Task: estimate the GGA-PBE result for In2Ga4ScAlO12 (space group P1, No. 1).
Answer: Sc–neighbour distance averaged over the 6 closest atoms 2.136 Å

Q: What does GGA-PBE give for YSc2AlN4 (space group P2/m, No. 10)?
A: The Sc–neighbour distance averaged over the 6 closest atoms is 2.270 Å.

Q: What does r²SCAN give for ScAlNb2O8 (space group C222, No. 21)?
A: The Sc–neighbour distance averaged over the 6 closest atoms is 2.097 Å.

Q: What does GGA-PBEsol give for HfSc2N3 (space group Immm, No. 71)?
A: The Sc–neighbour distance averaged over the 6 closest atoms is 2.245 Å.

Task: estimate the r²SCAN result for wolframite-type scandium orthotantalate (space group P2/c, No. 13).
Answer: Sc–neighbour distance averaged over the 6 closest atoms 2.123 Å

Q: What does GGA-PBEsol give for Sc2GaIn3N6 (space group C2/m)?
A: The Sc–neighbour distance averaged over the 6 closest atoms is 2.242 Å and the Ga–neighbour distance averaged over the 6 closest atoms is 2.184 Å.

Task: estimate the GGA-PBEsol result for LuScSi2O7 (space group C2, No. 5).
Answer: Sc–neighbour distance averaged over the 6 closest atoms 2.116 Å and Lu–neighbour distance averaged over the 6 closest atoms 2.224 Å

Q: What does GGA-PBE give for YScAl4N6 (space group Cm)?
A: The Sc–neighbour distance averaged over the 6 closest atoms is 2.191 Å and the Al–neighbour distance averaged over the 6 closest atoms is 2.140 Å.

Task: estimate the GGA-PBEsol result for Y2ScIn3Al2N8 (space group Pm, No. 6).
Answer: Sc–neighbour distance averaged over the 6 closest atoms 2.275 Å and In–neighbour distance averaged over the 6 closest atoms 2.310 Å

Task: estimate the GGA-PBE result for LuScTaNbO8 (space group P2, No. 3).
Answer: Sc–neighbour distance averaged over the 6 closest atoms 2.152 Å

Task: estimate the GGA-PBEsol result for Zr2ScN3 (space group Immm, No. 71).
Answer: Sc–neighbour distance averaged over the 6 closest atoms 2.254 Å

Q: What does GGA-PBE give for YSc2Sb3 (space group Immm)?
A: The Sc–neighbour distance averaged over the 6 closest atoms is 2.977 Å.

Task: estimate the r²SCAN result for YSc5N6 (space group C2/m, No. 12).
Answer: Sc–neighbour distance averaged over the 6 closest atoms 2.278 Å